With rev-vdW-DF2, we obtain for the reaction NH₃* + O* → NH₂* + OH* on Si-terminated ZrSi₂(021) (axes c < a < b) (remark: not checked against measurements) a surface reaction energy ΔE, each adsorbate in its own cell of -0.47 eV.
With r²SCAN on HSE06 geometries, we obtain for an iridium substitutional on aluminum (IrAl) in corundum (Al₂O₃) (charge -2, spin 1, about C3 symmetry, nucleus: Al with 6 O at 1.81 to 2.08 Å, 2.76 Å from the atom with the most spin, mean of 3 alike) (remark: this charge is never the stable one) a ²⁷Al C_Q of -2.93 MHz and an integrated spin magnetization in the atom's Voronoi volume of 0.001 electrons.
With r2SCAN, we obtain for an unsupported 1.12-nm-thick nanosheet with (101) faces, made of CuAl₂ (I4/mcm, no. 140) (18-atomic-layer slab, Al-terminated on both sides, unrelaxed spacing of 0.34 Å to the subsurface Cu layer, ordered Cl adlayer (4.3 atoms/nm²) on the top surface, T = 300 K, transport along [11̄1̄], projected onto atomic spheres) a layer-resolved ballistic conductance fraction (layer 18 from the top, Al plane) of 3.7 %.
Calculations on a boron substitutional on arsenic (BAs) in Al₄Sb₃As (P4̄3m, no. 215) (ordered phase of the alloy) with r²SCAN+rVV10 yield a boron Bader net charge at a total defect charge of 0 of -2.78 e, a boron Bader net charge at a total defect charge of -1 of -2.85 e and a boron Bader net charge at a total defect charge of -2 of -2.90 e.
Calculations on a Zn atom (bonded to 4 O; 3.10 Å from the defect) at an O vacancy holding one H (charge -1; as H on metal; the missing O was bonded to 2 In and 2 Zn; nearest metals Zn at 2.0 Å, In at 2.0 Å, Zn at 2.2 Å, In at 2.4 Å and Zn at 3.1 Å) in amorphous oxide with a metal composition of In:Ga:Zn = 5:1:6 with r2SCAN (remark: not checked against measurements; a learned potential made the glass; it may ionize in a larger cell; metals trap two of the electrons, and in HSE06 such forms are almost never as stable as charge +1; without the cell's charged background, about 0.2 eV higher per unit of positive charge; with the core hole its sign may differ) yield an initial-state Zn 1s core-level shift (CLS) from the mean Zn binding energy in the defect-free film of -0.20 eV and a defect-induced initial-state shift in the Zn 1s binding energy of the same atom of -0.19 eV.
Calculations on vacancy-mediated antimony diffusion in W₂C (P3̄1m, no. 162) (occupying the W lattice site, associated with a missing W atom) with optB86b-vdW on r²SCAN geometries (remark: not checked against measurements; activation energies built on it missed their lab check) yield a migration energy in the (001) plane of 3.82 eV, an upper limit on the migration energy for diffusion in all three dimensions of 3.98 eV and a peak energy of the highest impurity–vacancy exchange step, measured from the most strongly bound impurity–vacancy pair of 3.82 eV.
Calculations on the gas-phase silylation Pt(acac)2 + SiHCl3 → Pt(SiCl3)(acac) + Hacac (Hacac: acetylacetone (enol), acac: acetylacetonate) with r²SCAN-D4//ωB97X-D3(BJ) (remark: not checked against measurements) yield a H(TS) − ΣH(isolated starting reactants) at 298 K for step 1 of 2 on the singlet path of 91.1 kJ/mol.
Calculations on randomly placed Ir atoms on Ru sites in Ru (P63/mmc) (6.2 per 100 lattice sites) with PBEsol yield an atomic RMSD from ideal lattice sites of 0.01 Å and an ε₁,max over all cells, relative to the perfect crystal at equal volume, ±2 points of 0.1 %.